First-principles data

Q: What does GGA-PBEsol give for CsCuS [Cmcm]?
A: The direction-averaged CLTE (PBEsol, full QHA, T = 300 K) is 35.4 ppm/°C and the magnitude ratio of negative to positive mode contributions to the CTE at 300 K (PBEsol) is 0.0 %.

Q: What does PBEsol, fully quasi-harmonic give for PaCsSe3 [No. 221]?
A: The direction-averaged CLTE (PBEsol, full QHA, T = 300 K) is 4.6 ppm/°C.

Task: estimate the GGA-PBEsol result for Sc3Cu4Si4 [Immm].
Answer: direction-averaged CLTE (PBEsol, full QHA, T = 300 K) 11.5 ppm/°C and magnitude ratio of negative to positive mode contributions to the CTE at 300 K (PBEsol) 0.0 %

Task: estimate the PBEsol, fully quasi-harmonic result for CaBaCl4 [No. 15].
Answer: direction-averaged CLTE (PBEsol, full QHA, T = 300 K) 22.4 ppm/°C

Q: What does PBEsol, fully quasi-harmonic give for PtNi5Ti2 [No. 63]?
A: The direction-averaged CLTE (PBEsol, full QHA, T = 300 K) is 9.9 ppm/°C.

Q: What does PBEsol, fully quasi-harmonic give for HfLu2O4S [No. 36]?
A: The direction-averaged CLTE (PBEsol, full QHA, T = 300 K) is 7.5 ppm/°C.

Task: estimate the PBEsol, fully quasi-harmonic result for BeTa2GdB5 [No. 194].
Answer: direction-averaged CLTE (PBEsol, full QHA, T = 300 K) 5.6 ppm/°C

Task: estimate the GGA-PBEsol result for hexagonal VSi2.
Answer: direction-averaged CLTE (PBEsol, full QHA, T = 300 K) 8.2 ppm/°C and magnitude ratio of negative to positive mode contributions to the CTE at 300 K (PBEsol) 0.0 %
In experiments on it, the linear thermal expansion coefficient is 11.2 10⁻⁶/K (C40).

Q: What does GGA-PBEsol give for ZrU4C3 [No. 166]?
A: The direction-averaged CLTE (PBEsol, full QHA, T = 300 K) is 5.5 ppm/°C and the magnitude ratio of negative to positive mode contributions to the CTE at 300 K (PBEsol) is 0.0 %.

Task: estimate the PBEsol, fully quasi-harmonic result for Cs2ZnSiS4 [C2].
Answer: direction-averaged CLTE (PBEsol, full QHA, T = 300 K) 57.8 ppm/°C

Q: What does GGA-PBEsol give for MoMnP [P-62m]?
A: The direction-averaged CLTE (PBEsol, full QHA, T = 300 K) is 7.6 ppm/°C and the degree of cancellation of the positive part of the thermal expansion by negative-γ phonon modes at 300 K with the PBEsol functional is 0.0 %.

Q: What does PBEsol, fully quasi-harmonic give for Hg2NaO2I [No. 180]?
A: The direction-averaged CLTE (PBEsol, full QHA, T = 300 K) is 26.5 ppm/°C.

Q: What does GGA-PBEsol give for ThAl2CaO6 [No. 31]?
A: The direction-averaged CLTE (PBEsol, full QHA, T = 300 K) is 7.7 ppm/°C and the degree of cancellation of the positive part of the thermal expansion by negative-γ phonon modes at 300 K with the PBEsol functional is 0.0 %.

Task: estimate the PBEsol, fully quasi-harmonic result for ScSbTe [No. 129].
Answer: direction-averaged CLTE (PBEsol, full QHA, T = 300 K) 15.4 ppm/°C

Q: What does GGA-PBEsol give for Lu3PS3 [Pm-3m]?
A: The direction-averaged CLTE (PBEsol, full QHA, T = 300 K) is 9.9 ppm/°C and the magnitude ratio of negative to positive mode contributions to the CTE at 300 K (PBEsol) is 5 %.

Q: What does GGA-PBEsol give for AgBS2 [No. 122]?
A: The direction-averaged CLTE (PBEsol, full QHA, T = 300 K) is 7.3 ppm/°C and the magnitude ratio of negative to positive mode contributions to the CTE at 300 K (PBEsol) is 5 %.